First-principles data

According to r2SCAN+rVV10, the (100) surface plane of B2S3 (Cm, No. 8) has a surface energy σ of 0.79 J m⁻².
According to HSEsol, Rb8WMo8Sb6TeO48 (C2) has a magnetic moment of 0.03 μ_B/atom.
At the r2SCAN meta-GGA level, HfV3WOs (R3m, No. 160) shows a mass per unit volume of 12.86 g/cc, an energy above the lowest-energy combination of other phases of 82 meV/atom, an atomisation energy per atom of 6.34 eV/atom and a N(E_F) of 0.64 per eV per atom.
According to r2SCAN meta-GGA, Fe5GeB2 (I4/mcm, No. 140) (elements: metals) has an E_form of the lowest-energy stoichiometric antisite pair of 1.85 eV.
At the HSE06 hybrid DFT level, Cs2HfI6 (Fm-3m) shows a calculated lowest direct bandgap of 3.05 eV and a calculated band gap with SOC of 2.79 eV.
At the r2SCAN meta-GGA level, TbRhAl2 (Cmcm) shows a formation energy of -0.89 eV/atom.
According to r2SCAN meta-GGA, the (023) surface of MnHf2O5 (Cmcm) has a surface energy σ of 1.08 J m⁻².
According to r2SCAN+rVV10, FrPaO3 (Pm-3m, No. 221) has a volume per atom of 17.6 A^3/atom.
At the r2SCAN+rVV10 level, KBa3Hf3O8F3 (P4/nmm) (no spin) shows a formation energy of -3.75 eV/atom.
At the r2SCAN meta-GGA level, Ti8B4C5 (Pmmm, No. 47) (nonmagnetic calculation) shows a volume per atom of 10.1 A^3/atom.
According to r2SCAN meta-GGA, RbNaSn2O2F6 (Pnma, No. 62) has a hole self-trapping energy of 1.49 eV and a self-trapped hole (STH) level above E_v of 3.17 eV.
At the r2SCAN meta-GGA level, FePt4Ga3 (R3) shows a bulk modulus of 197 GPa.
According to r2SCAN meta-GGA, the (001) surface plane of Lu5Cu4Zr10N20 (C2/m, No. 12) has a work function Φ of 5.10 eV.
According to r2SCAN+rVV10, the (010) surface of MgCo2Ga4Ge (P2) (no spin) has a surface energy σ of 1.36 J m⁻².
At the r2SCAN meta-GGA level, GeSiO4 (C2) shows a shear modulus of 35 GPa and an E of 80 GPa.
According to r2SCAN meta-GGA, the (100) surface of Ba3SiO5 (I4/mcm) has a non-dissociative H2 adsorption energy with the r2SCAN functional of -0.13 eV.